Simulation summary

Task: estimate the PBE+D3(BJ) result for S₂Se₆TiW₃ (P3m1).
Answer: formation energy per atom -0.7 eV atom⁻¹